We ran PBEsol on tetragonal Al₄CuRu (P4/mmm, No. 123) (+2.25% shear strain between [100] and [001]) and found that its density of electronic states g(E) within roughly 0.2 eV on either side of the Fermi level is 0.347 states/eV per atom, its strain energy is 1.176 meV atom⁻¹ and its τ is 1.009 GPa.
When Ce4AuAgCu2 (Pmmm) is calculated with PET-OMat-S (machine-learned potential) (remark: without LO-TO splitting), the highest Γ-point phonon frequency is 171 cm-1.
We ran PBEsol on Ge3C (P3m1) (-1.6% uniaxial strain along [11-20]) and found that its ⟨ε⊥⟩ is 0.414 %.
When monoclinic ordered W₀.₅Mo₀.₅SeTe (Cm, No. 8) is calculated with GLLB-SC (remark: doubtful), the hole conductivity effective mass (directional harmonic mean) is 1.576 m_0.